First-principles data

compound & symmetry & system & method & remark & result \\
\hline
Rh$_2$Mg & Fd-3m, No. 227 & indium-for-magnesium substitution, 1 in 8 & PBEsol & - & substitutional energy 0.4 eV \\
La$_2$BaSe$_3$ & P-3m1, No. 164 & (10-10) facet, 7.5 Å film & HSE06 & - & electronic DOS in a window of about ±0.2 eV centered on the Fermi energy 0.690 states/eV per atom \\
PtK$_2$H$_4$ & P4$_2$/mnm, No. 136 & (100) facet, 8.3 Å film & r2SCAN & - & ionisation energy 4.9 eV \\
WSTe & Pm, No. 6 & isolated sheet, 2 layers & sX-LDA & - & electron band mass 0.43 m_e \\
Au$_2$Cd$_2$TiZr$_3$ & P2$_1$/m, No. 11 & - & r2SCAN & - & mass density 9.679 g/cc; average nearest-neighbour interatomic distance 2.886 Å; lattice parameter a 6.399 Å; b-axis lattice constant 3.382 Å; length of lattice vector c 14.91 Å; interaxial angle β in the conventional cell 90.08 degrees \\
Cu2MoBr6 & - & Cl substituting for Br in a sheet, 1 in 24 & MACE-MPA-0 (machine-learned potential) & - & substitutional energy -0.3 eV \\
InNaFr$_2$F$_6$ & Fm-3m, No. 225 & - & SCAN+rVV10 & - & computed bandgap 5.9 eV \\
CsCl-type AuCs & Pm-3m, No. 221 & copper-for-gold substitution, 1 in 16 & rev-vdW-DF2 & doubtful: it includes the strain energy of another functional's geometry & substitutional energy 1.4 eV \\
PtMnBaO$_6$ & P312, No. 149 & (11-20) facet, 5.1 Å film & PBEsol & - & electron affinity χ 5.8 eV \\
Au$_5$PdCa$_8$ & I-4, No. 82 & - & r2SCAN & - & electronic DOS in a window of about ±0.4 eV centered on the Fermi energy 0.502 states/eV per atom \\
MoW$_4$TaN$_6$ & P-6m2, No. 187 & neutral nitrogen monovacancy (next to 3 Mo and 3 W), 48-atom cell & rMS-RPBEl & - & electronic DOS in a window of about ±0.4 eV centered on the Fermi energy 0.427 states/eV per atom \\
Pb$_2$GeTe$_2$Se & C2/c, No. 15 & - & PET-OMAD-S (machine-learned potential) & - & B$_0$ 45 GPa \\
lacunar spinel GaMo$_4$S$_8$ & F-43m, No. 216 & - & HLE17 & - & electronic DOS in a window of about ±0.4 eV centered on the Fermi energy 0.444 states/eV per atom; degree of spin polarisation around E$_F$ -34.61 %; highest spin moment of any atom 0.247 Bohr magnetons \\
Sb$_2$Se$_2$Te & R-3m, No. 166 & niobium-for-antimony substitution, 1 in 14 & DD-r2SCANH & - & net spin magnetic moment per cell 2 Bohr magnetons; highest spin moment of any atom 1.335 Bohr magnetons \\
Sb$_2$AsTe$_2$ & C2/m, No. 12 & - & rev-vdW-DF2 & - & E$_f$ 0.0 eV per atom \\
TaNb2Al9 & C2/m & (100) surface, 8.5 Å film & PBEsol & - & work function 4.2 eV \\
GaZnMg & P-6m2, No. 187 & (11-20) facet, 10.8 Å film & r2SCAN & - & work function 4.3 eV \\
Sr2Ga3 & Cmcm & (001) surface, 10.8 Å film & r2SCAN+D3(BJ) & - & surface formation energy 1.0 J/m2 \\
NiVGe & Pnma, No. 62 & (010) facet, 7.2 Å film & PBEsol & - & electronic DOS in a window of about ±0.2 eV centered on the Fermi energy 0.875 states/eV per atom; degree of spin polarisation around E$_F$ 22.76 %; highest spin moment of any atom 1.552 Bohr magnetons \\
Ni$_2$Zr$_2$GeSb & I-42d, No. 122 & - & r2SCAN & - & E$_f$ -0.8 eV per atom \\
CdNa$_2$STe & P3m1, No. 156 & - & PET-OMat-S (machine-learned potential) & - & V/N 27 Å3/atom \\
TiNi$_6$Si$_2$Ge$_2$ & Amm2, No. 38 & - & HSEsol & - & computed bandgap 0.0 eV \\
Pb$_8$S$_5$Se$_3$ & P2/m, No. 10 & bromine-for-selenium substitution (site 1 of 2), 1 in 6 & r2SCAN & - & substitutional energy 0.2 eV \\
Al$_3$In$_2$Sb$_5$ & I-4m2, No. 119 & germanium-for-antimony substitution (site 2 of 3), 1 in 15 & HSE06 & - & computed maximum gap around the Fermi energy 1.244 eV; computed electronic gap between occupied and empty levels 0.000 eV \\